InGaZnO₄ (amorphous), Ga atom (bonded to 5 O; 3.36 Å from the defect) at interstitial H (charge -1; as H on metal; nearest metals In at 1.8 Å, In at 1.8 Å, Ga at 2.7 Å, Ga at 3.1 Å and In at 3.2 Å) by DFT (r2SCAN) (remark: such values missed their lab check; a learned potential made the glass; usually not the lowest form at this charge) -> quadrupole coupling C_Q of ⁷¹Ga 19.7 MHz, field-gradient asymmetry η 0.36
a-InGaZnO (In:Ga:Zn = 1:3:2), Ga atom (bonded to 4 O; 3.38 Å from the defect) at interstitial H (charge +1; as a hydroxyl; nearest metals Ga at 2.3 Å, Zn at 2.4 Å, Ga at 3.3 Å, Zn at 3.3 Å and Zn at 3.4 Å) by DFT (r2SCAN) (remark: such values missed their lab check; a learned potential made the glass) -> quadrupole coupling C_Q of ⁷¹Ga 7.3 MHz, field-gradient asymmetry η 0.72
amorphous Ga2O3, Ga atom (bonded to 6 O; 3.99 Å from the defect) at an O vacancy (charge 0; the missing O was bonded to 3 Ga; nearest metals Ga at 1.2 Å, Ga at 1.9 Å, Ga at 2.5 Å, Ga at 3.3 Å and Ga at 3.4 Å) by HSE06 on r2SCAN geometries (remark: such values missed their lab check; a learned potential made the glass; includes a lasting rearrangement of the glass) -> quadrupole coupling C_Q of ⁷¹Ga -19.1 MHz
a-InGaZnO (In:Ga:Zn = 1:1:4), Ga atom (bonded to 4 O; 3.17 Å from the defect) at an O vacancy holding two H (charge +2; as one H on metal and a hydroxyl; the missing O was bonded to 2 Ga and 1 Zn; nearest metals Ga at 1.8 Å, Zn at 1.9 Å, Ga at 2.0 Å, Ga at 3.2 Å and Ga at 3.4 Å) by HSE06 on r2SCAN geometries (remark: such values missed their lab check; a learned potential made the glass) -> quadrupole coupling C_Q of ⁷¹Ga -8.5 MHz